First-principles data

| crystal | symmetry | system | method | remark | result |
|---|---|---|---|---|---|
| fluorinated rutile SnO2(110), with 9.3 F per nm² | - | reaction Sn* + F* + CH4(g) → Sn(CH3)* + HF(g) at a top Sn atom (originally bonded to 5 O and 1 F), 1.29 nm² cell | HSE06-D3(BJ)//r²SCAN+rVV10 | not checked against measurements; a state may be metastable; sensitive to the slab's thickness | ligand uptake energy (negative = exothermic) 0.35 eV |
| C | Fd-3m | tensile loading in the [210] direction, uniaxial stress state | DFT (r2SCAN) | - | energy relative to the unstrained structure at 15% tensile strain 348.2 meV/atom; energy relative to the unstrained structure at 17.5% tensile strain 450.4 meV/atom |